Computed values

formula  symmetry  theory  mean energy of a set of vacancies [eV]
rhombohedral Fe2 Ho3 Ni7  No. 166  r²SCAN  1.60
trigonal Cu2 Pt1 Sc3  No. 164  r²SCAN  1.33